Crystal, Symmetry, System, Functional, Remark, Computed energy band gap [eV], experimental value
Mg3Ru2Ag, P4/mmm, -, DFT-r2SCAN, -, 0.00, -
zincblende CdSe, "F-43m, No. 216", -3% uniaxial strain along [110], DFT-r2SCAN, -, 0.94, "unstrained CdSe (sphalerite, F-43m): band gap = 1.7 eV (300 K, direct)"
SnGa, "P-6m2, No. 187", -, DFT-r2SCAN, -, 0.00, -
InScN2, "R3m, No. 160", +1.5% uniaxial strain along [0001], DFT-HSE06, -, 2.17, -
ZnSrC2O6, "R-3, No. 148", -, DFT-PBEsol, -, 3.98, -
InPS3Se, "P1, No. 1", -, PBEsol+D3(BJ), -, 2.01, -
FeScO3, "Amm2, No. 38", -, mBEEF, not the ground state, 0.61, -
Ba3HfZrSnO9, P3m1, -, DFT-r2SCAN, -, 4.65, -